Calculated properties

Cd3Hg3Se2TeS3 (space group Cm) was studied in LDA (remark: doubtful: it includes the strain energy of another functional's geometry), where its mixing energy relative to Cd3Hg3Se2Te4 and Cd3Hg3Se2S4 in the Cm structure equals 16.04 meV atom⁻¹.